crystal & method & remark & grain-boundary energy γ$_{GB}$ [J m⁻²] & interfacial excess volume per unit area [angstrom] \\
\hline
Σ3 (22-1)/(001)[1-10] asymmetric tilt grain boundary in rock-salt TaC & r2SCAN & not checked against measurements & 2.017 & 0.11 \\